Computed values

compound & space group & method & electronic density of states N(E_F) with SO coupling [per eV per atom] \\
\hline
LaCo4Sn12 & No. 204 & r²SCAN & 0.50 \\